DFT results

RhHoGe2 in Immm / DFT-r2SCAN / Ho 5d orbital occupancy per atom: 2.1 / centroid of the occupied Ho 5d PDOS (E_F = 0): -2.80 eV / Rh 4d orbital occupancy per atom: 8.4 / centroid of the occupied Rh 4d PDOS (E_F = 0): -2.99 eV / Ge 4s orbital occupancy per atom: 1.4 / centroid of the occupied Ge 4s PDOS (E_F = 0): -8.93 eV
TiRu2Si in P4/mmm / DFT-r2SCAN / Ru 4d orbital occupancy per atom: 7.5 / centroid of the occupied Ru 4d PDOS (E_F = 0): -3.40 eV / Ti 3d orbital occupancy per atom: 2.8 / centroid of the occupied Ti 3d PDOS (E_F = 0): -3.36 eV / Si 3p orbital occupancy per atom: 2.8 / centroid of the occupied Si 3p PDOS (E_F = 0): -4.98 eV
Ag2GeTeO6 in R3 / DFT-r2SCAN / Ag 4d orbital occupancy per atom: 9.9 / centre of gravity of the occupied Ag 4d states with respect to the top of the valence band: -1.49 eV / Ge 4s orbital occupancy per atom: 0.6 / centre of gravity of the occupied Ge 4s states with respect to the top of the valence band: -8.54 eV / Ge 4p orbital occupancy per atom: 0.9 / centre of gravity of the occupied Ge 4p states with respect to the top of the valence band: -5.54 eV
V2CrScO6 in P1 / r2SCAN+U / Sc 3d orbital occupancy per atom: 1.2 / centre of gravity of the occupied Sc 3d states with respect to the top of the valence band: -4.66 eV / Cr 3d orbital occupancy per atom: 4.1 / centre of gravity of the occupied Cr 3d states with respect to the top of the valence band: -3.03 eV / V 3d orbital occupancy per atom: 3.1 / centre of gravity of the occupied V 3d states with respect to the top of the valence band: -2.35 eV
NiY3Si3 in Imm2 / DFT-r2SCAN / Y 4d orbital occupancy per atom: 2.1 / centroid of the occupied Y 4d PDOS (E_F = 0): -2.18 eV / Ni 3d orbital occupancy per atom: 8.9 / centroid of the occupied Ni 3d PDOS (E_F = 0): -2.06 eV / Si 3p orbital occupancy per atom: 3.1 / centroid of the occupied Si 3p PDOS (E_F = 0): -2.89 eV
PbCaTl2I6 in R3 / r2SCAN+rVV10 / Tl 6s orbital occupancy per atom: 2.0 / centre of gravity of the occupied Tl 6s states with respect to the top of the valence band: -3.82 eV / Tl 6p orbital occupancy per atom: 0.9 / Pb 6s orbital occupancy per atom: 2.0 / centre of gravity of the occupied Pb 6s states with respect to the top of the valence band: -6.91 eV / Pb 6p orbital occupancy per atom: 1.5
scheelite-type Mo2BiLiO8 in I-4 / DFT-r2SCAN / Bi 6s orbital occupancy per atom: 1.8 / centre of gravity of the occupied Bi 6s states with respect to the top of the valence band: -7.96 eV / Bi 6p orbital occupancy per atom: 1.1 / centre of gravity of the occupied Bi 6p states with respect to the top of the valence band: -4.46 eV / Mo 4d orbital occupancy per atom: 3.4 / centre of gravity of the occupied Mo 4d states with respect to the top of the valence band: -4.42 eV
Mn2CrV3P6O24 in P1 / r2SCAN+U / P 3p orbital occupancy per atom: 1.0 / centre of gravity of the occupied P 3p states with respect to the top of the valence band: -6.89 eV / O 2p orbital occupancy per atom: 5.0 / centre of gravity of the occupied O 2p states with respect to the top of the valence band: -4.70 eV
Sc4SeS3 in P63/mmc / DFT-r2SCAN / Sc 3d orbital occupancy per atom: 2.0 / centroid of the occupied Sc 3d PDOS (E_F = 0): -3.45 eV / Se 4p orbital occupancy per atom: 4.8 / centroid of the occupied Se 4p PDOS (E_F = 0): -4.74 eV / S 3p orbital occupancy per atom: 4.8 / centroid of the occupied S 3p PDOS (E_F = 0): -5.70 eV
WNiSr2O6 in C2/m / r2SCAN+U / Ni 3d orbital occupancy per atom: 8.2 / centre of gravity of the occupied Ni 3d states with respect to the top of the valence band: -2.31 eV / W 5d orbital occupancy per atom: 3.0 / centre of gravity of the occupied W 5d states with respect to the top of the valence band: -4.35 eV / O 2p orbital occupancy per atom: 5.1 / centre of gravity of the occupied O 2p states with respect to the top of the valence band: -2.34 eV
Ca2K3SbO6 in C2/m / DFT-r2SCAN / O 2p orbital occupancy per atom: 5.2 / centre of gravity of the occupied O 2p states with respect to the top of the valence band: -1.18 eV
MgHfNiCu in F-43m / DFT-r2SCAN / Hf 5d orbital occupancy per atom: 3.5 / centroid of the occupied Hf 5d PDOS (E_F = 0): -2.36 eV / Ni 3d orbital occupancy per atom: 8.9 / centroid of the occupied Ni 3d PDOS (E_F = 0): -1.94 eV / Cu 3d orbital occupancy per atom: 9.7 / centroid of the occupied Cu 3d PDOS (E_F = 0): -3.57 eV
C14H10Cl4Fe2N8 in P2_1/c / r2SCAN+rVV10 / H 1s orbital occupancy per atom: 0.6 / centre of gravity of the occupied H 1s states with respect to the top of the valence band: -7.45 eV / Cl 3p orbital occupancy per atom: 5.6 / centre of gravity of the occupied Cl 3p states with respect to the top of the valence band: -3.79 eV
Cu4Se3 in Fd-3m / DFT-r2SCAN / Cu 3d orbital occupancy per atom: 9.7 / centroid of the occupied Cu 3d PDOS (E_F = 0): -2.25 eV / Se 4p orbital occupancy per atom: 4.9 / centroid of the occupied Se 4p PDOS (E_F = 0): -3.66 eV
Ga5In2Mg5 in C2/m / DFT-r2SCAN / Ga 4p orbital occupancy per atom: 2.4 / centroid of the occupied Ga 4p PDOS (E_F = 0): -3.38 eV
BiSr4SbO in Cmcm / r2SCAN+rVV10 / Sb 5p orbital occupancy per atom: 5.0 / centre of gravity of the occupied Sb 5p states with respect to the top of the valence band: -1.27 eV / O 2p orbital occupancy per atom: 5.4 / centre of gravity of the occupied O 2p states with respect to the top of the valence band: -3.20 eV
Tl2CeGeS4 in P2/m / r2SCAN+rVV10 / Tl 6s orbital occupancy per atom: 1.9 / centre of gravity of the occupied Tl 6s states with respect to the top of the valence band: -4.55 eV / Tl 6p orbital occupancy per atom: 0.9 / Ce 5d orbital occupancy per atom: 2.1 / Ce 4f orbital occupancy per atom: 1.0 / centre of gravity of the occupied Ce 4f states with respect to the top of the valence band: -1.41 eV
GaHf4Sb in P4/mcc / DFT-r2SCAN / Hf 5d orbital occupancy per atom: 3.1 / centroid of the occupied Hf 5d PDOS (E_F = 0): -1.60 eV / Ga 4s orbital occupancy per atom: 1.0 / centroid of the occupied Ga 4s PDOS (E_F = 0): -6.84 eV / Ga 4p orbital occupancy per atom: 2.5 / centroid of the occupied Ga 4p PDOS (E_F = 0): -2.61 eV
LaBSe3 in Pna2_1 / DFT-r2SCAN / La 5d orbital occupancy per atom: 1.7 / La 4f orbital occupancy per atom: 0.2 / centre of gravity of the occupied La 4f states with respect to the top of the valence band: -1.30 eV / B 2p orbital occupancy per atom: 2.3 / Se 4p orbital occupancy per atom: 4.4 / centre of gravity of the occupied Se 4p states with respect to the top of the valence band: -2.23 eV
In4La3 in Immm / DFT-r2SCAN / In 5p orbital occupancy per atom: 2.2 / centroid of the occupied In 5p PDOS (E_F = 0): -1.66 eV
Ba6AsP2Cl3 in C2/m / r2SCAN+rVV10 / P 3p orbital occupancy per atom: 5.0 / centre of gravity of the occupied P 3p states with respect to the top of the valence band: -0.38 eV / Cl 3p orbital occupancy per atom: 5.8 / centre of gravity of the occupied Cl 3p states with respect to the top of the valence band: -4.62 eV
Y2FeAlO6 in P21/c / r2SCAN+U / Y 4d orbital occupancy per atom: 1.2 / centre of gravity of the occupied Y 4d states with respect to the top of the valence band: -2.94 eV / Fe 3d orbital occupancy per atom: 5.6 / centre of gravity of the occupied Fe 3d states with respect to the top of the valence band: -5.50 eV / Al 3p orbital occupancy per atom: 0.6 / centre of gravity of the occupied Al 3p states with respect to the top of the valence band: -3.88 eV
ZnCuCoLa2 in P2_1/m / DFT-r2SCAN / La 5d orbital occupancy per atom: 2.5 / centroid of the occupied La 5d PDOS (E_F = 0): -1.93 eV / La 4f orbital occupancy per atom: 0.2 / centroid of the occupied La 4f PDOS (E_F = 0): -1.37 eV / Co 3d orbital occupancy per atom: 8.0 / centroid of the occupied Co 3d PDOS (E_F = 0): -1.48 eV
In2Pd8Ti in C2/m / DFT-r2SCAN / Ti 3d orbital occupancy per atom: 2.6 / centroid of the occupied Ti 3d PDOS (E_F = 0): -2.50 eV / Pd 4d orbital occupancy per atom: 9.3 / centroid of the occupied Pd 4d PDOS (E_F = 0): -2.91 eV / In 5s orbital occupancy per atom: 1.1 / centroid of the occupied In 5s PDOS (E_F = 0): -6.38 eV